Computed values

r2SCAN+rVV10 run on free-standing fluorite (Fm-3m) CeO2(110) slab with 8 cation layers, with 2 × (O replaced by 2 F) on each face per 42 Å² cell (remark: not checked against measurements) finished: surface stress along the cell's 5.43 Å edge (positive if tensile) = -0.86 N/m, surface stress perpendicular to the cell's 5.43 Å edge (positive if tensile) = -0.01 N/m, magnitude of the shear surface stress along the cell's 5.43 Å edge = 0.01 N/m